First-principles data

HSE predicts that Cs3S3Sb (R3m, #160) has a calculated band-gap energy of 3.41 eV.

r²SCAN predicts that Fe3RuSi4 (Im-3m, #229) has a crystal density of 7.31 g cm⁻³, an energy above the convex hull of competing phases of 73 meV/atom, a crystal binding energy relative to isolated atoms of 5.17 eV/atom and an electronic DOS g(E_F) of 0.08 per eV per atom.

r²SCAN gives the (10-14) CaHfN2 surface (R-3m, #166) (against: water) a semilocal IP of 3.46 eV and a semi-local DFT electron affinity (EA) of 2.60 eV.

r²SCAN gives HgO6Rb2Se2 (R-3m, #166) a crystal density of 5.37 g cm⁻³, an energy above the convex hull of competing phases of 10 meV/atom and a crystal binding energy relative to isolated atoms of 3.39 eV/atom.

HSEsol predicts that BrLi5Te2 (Imm2, #44) has an atomic volume of 23.7 Å^3/atom.

r²SCAN predicts that CRu2V2 (P63/mmc, #194) has an enthalpy of formation of -0.12 eV/atom.

r²SCAN+U predicts that Ba2O6ReTi (Cmcm, #63) has a net spin moment of 0.00 μB/atom.

r²SCAN with independent particles and HSE06's gap, where absorption reaches 1 per μm predicts that CaK2O4Sn (P2/m, #10) (gap: HSE06, wavelength: 589, thickness: 500) has a threshold energy hν for an absorption coefficient of 1 per micron of 3.95 eV.

r²SCAN+U predicts that cobalt tetrafluoride (P1, #1) has a crystal density of 2.90 g cm⁻³ and an energy above the convex hull of competing phases of 46 meV/atom.

HSE gives Ba3IrBr3 (Pm-3m) a calculated band-gap energy of 1.59 eV.

PBEsol+U+V (U and V by linear response) gives Ca2F6Fe (Immm, #71) a maximum local magnetic moment (PBEsol+U+V) of 3.58 Bohr magnetons.

r²SCAN predicts that CoRuSb4 (C2/m, #12) has an atomic volume of 20.8 Å^3/atom.